Q: What does dielectric-dependent range-separated hybrid r2SCAN give for a vacancy of N in free-standing monolayer h-BN (remark: such values missed their lab check)?
A: The donor level (+1/0) above Ev is 3.83 eV, the ε(+1/0) vs. vacuum is -4.02 eV, the acceptor level (0/-1) above Ev is 6.13 eV and the ε(0/-1) vs. vacuum is -1.71 eV.